Calculated properties

clean Ir(111), F atom (bonded to Ir of the surface; one of 2 alike) of reacted XeF2 (split into Xe (on Ir) and 2 × F (on Ir)), θ = 0.98 nm⁻² | r2SCAN ΔSCF on r2SCAN+rVV10 geometries (remark: its lab check passed, but had no case like this; other products may be lower) | fluorine 1s electron binding energy below the Fermi level after calibration against a single experimental peak 681.85 eV
the third transition state in the aqueous cleavage of the Si-N bond of Si(NH2)3-NHSi(CH3)3 (a cluster model of SiCN) by water (helped by H3PO4), 3 further explicit waters, etchant at 1 mol/L, associative path; at this point: H transfer | ωB97M-V/SMD//B3LYP-D4 | Wiberg bond order between the central Si and the leaving N 0.83 | IAO net charge q(Si) of the central atom 1.75 e | IAO charge on the leaving N -1.16 e
amorphous multicomponent oxide with In, Ga and Zn cations in a mole ratio of 3:1:2, In atom (bonded to 5 O; 3.25 Å from the defect) at interstitial H (charge -1; as a hydroxyl; nearest metals Ga at 2.4 Å, In at 2.6 Å, Zn at 2.7 Å, In at 2.7 Å and In at 2.9 Å) | LAK on r2SCAN geometries (remark: such values missed their lab check, which had only other elements; a learned potential made the glass; metals trap two of the electrons, and in HSE06 such forms are almost never as stable as charge +1; includes a lasting rearrangement of the glass) | nuclear quadrupole interaction constant C_Q(¹¹⁵In) 209 MHz
α-quartz SiO2 [P3221], P on Si's site next to a vacancy of O, net spin 0 μB at charge +3 and 1 μB at charge +2, in a metastable form at charge +3 | HISS (remark: the pair isn't bound at some charges; an unsure charge correction; the carrier changes its orbital on the way; from an extrapolated curve; such barriers missed their lab check, and real ones can be far lower) | classical electron capture barrier at charge +3 from the configuration coordinate diagram 1.10 eV